Within r2SCAN meta-GGA, a Zn atom (bonded to 4 O; 3.59 Å from the defect) at an O vacancy holding one H (charge -1; as H on metal; the missing O was bonded to 1 Ga and 3 Zn; nearest metals Zn at 1.8 Å, Zn at 1.9 Å, Zn at 1.9 Å, Ga at 2.3 Å and Zn at 3.2 Å) in amorphous Ga-Zn oxide (Ga:Zn = 1:2) (remark: such values missed their lab check; a learned potential made the glass; metals trap two of the electrons, and in HSE06 such forms are almost never as stable as charge +1; the sign means little, as η is near 1) is found to have a nuclear quadrupole coupling constant C_Q of ⁶⁷Zn of -34.8 MHz and a η (EFG) of 1.
The band of the Si-C stretch of CH2 bonded to C and Si (mixed with the skeletal bend at Si bonded to C, two Cl and O; one mode per cell) at the reacting site before the step O-H* + O-Si(nPr)Cl2* → (O)2Si(nPr)Cl* + HCl (earlier: Si(nPr)Cl3 binds at O-H and loses Cl as HCl) on amorphous SiO2 with 4.1 OH per nm² (1.5 nm² cell) was studied in rev-vdW-DF2 (remark: one small patch, and a learned potential made the glass), where its bond length averaged over the stretching bonds equals 1.854 Å.
An O atom (bonded to 1 Ga and 2 Zn; 3.08 Å from the defect) at an O vacancy with one H 2.9 Å away (charge -1; as H on metal; the missing O was bonded to 3 In; the metals nearest to the vacant site are In at 1.9 Å, In at 1.9 Å, In at 2.0 Å, Zn at 2.9 Å and Ga at 3.5 Å) in amorphous InGaZnO4 (cooled at 3 K/ps) was studied in LAK on r2SCAN geometries (remark: such values missed their lab check; a learned potential made the glass; metals trap two of the electrons, and in HSE06 such forms are almost never as stable as charge +1; includes a lasting rearrangement of the glass), where its oxygen-17 quadrupolar coupling C_Q equals 4.66 MHz.
Within RPBE, N diffusion along the coincidence interface of Mo(110) with TiN(001) (12:10 lattice match, 26.2° rotation, strains of -1.9% and -4.1% in TiN) (remark: the same calculation in r2SCAN missed its lab check; an idealized interface) is found to have an activation energy for diffusion along [-111] (including any defect formation energy) of 1.50 eV, an activation energy for diffusion along [1-12] (including any defect formation energy) of 1.55 eV, a minimum activation energy over directions, referenced to bulk diffusion of 0.82 eV and a Qgb − Qv + E_seg (minimum over directions, E_seg < 0 for segregation) of -1.30 eV.